Simulation summary

According to PBEsol on r2SCAN geometries, Ir migration by the vacancy mechanism in W2C in P-31m (on W's site, paired with a vacancy of W) (remark: the same calculation in r2SCAN missed its lab check) has an activation energy for diffusion with a frozen-in vacancy concentration of 2.49 eV. At the r2SCAN meta-GGA level, V migration by the vacancy mechanism in ScAl in Pm-3m (on Al's site, paired with a vacancy of Al) (remark: this method missed its lab check; the whole cell distorts, so it may depend on the cell's size; an upper bound) shows an activation energy for diffusion with a frozen-in vacancy concentration of 2.98 eV.